We ran r2SCAN+D3(BJ)+SOC on VPd (No. 129) and found that its D(E) averaged from about 0.2 eV below to about 0.2 eV above EF is 0.962 states/eV per atom.